First-principles data

## BaZn2(AsO4)2 (R-3)
r2SCAN results
heat of formation: -1.88 eV atom⁻¹